crystal, space group, method, self-trapping energy EST for electrons [eV], depth of the electron polaron state below the conduction band minimum [eV], Ag-centered electron polaron level depth [eV]
AgAlSiO₄, "P6₃, #173", r2SCAN meta-GGA, 0.88, 2.66, 2.66